We ran r2SCAN on NiZr2P2 (space group P63/mmc) and found that its principal component of the electric field gradient at the zirconium site is -0.57 ×10²¹ V/m², its η_Q(Zr) is 0.00, its size of the Zr NMR quadrupolar coupling C_Q is 2.41 MHz, its highest-frequency Zr NQR line is 0.722 MHz and its principal component of the electric field gradient at the nickel site is 0.04 ×10²¹ V/m². We ran r2SCAN+rVV10 on AcSAt (space group R-3m) and found that its hull distance is 19 meV per atom, its density ρ is 6.60 g/cm^3 and its SOC-corrected formation energy is -2.060 eV/atom. When Zn2PtTi3 (space group P4mm) is calculated with r2SCAN, the E_form is -0.47 eV/atom. When NiMgLi2F6 (space group R3) is calculated with r2SCAN+U, the saturation magnetic polarisation J_s is 0.23 T.